{"formula": "diamond (C)", "case": "Rh on a lattice site, charge 0, spin 1/2, about C3v symmetry, nucleus: C with 3 C at 1.48 to 1.52 Å and 1 Rh at 1.83 Å, 3.09 Å from the atom with the most spin, mean of 3 alike", "xc": "DD-PBE0 on HSE06 geometries", "A_iso(¹³C) [MHz]": 0.01, "¹³C anisotropic hyperfine parameter b (A∥ = a + 2b) [MHz]": 2.92, "integrated spin magnetization in the atom's Voronoi volume [electrons]": 0.029}
{"formula": "4H-SiC", "sg": "P63mc", "case": "Ta on Si's site, 4H polytype, charge 0, spin 1/2, on the quasi-cubic site of Si, about C1 symmetry, nucleus: C with 3 Si at 1.87 to 1.88 Å and 1 Ta at 2.12 Å, 2.12 Å from the atom with the most spin", "xc": "PBEsol on HSE06 geometries", "remark": "not fully relaxed", "A_iso(¹³C) [MHz]": -10.3, "¹³C anisotropic hyperfine parameter b (A∥ = a + 2b) [MHz]": 1.06, "integrated spin magnetization in the atom's Voronoi volume [electrons]": 0.030}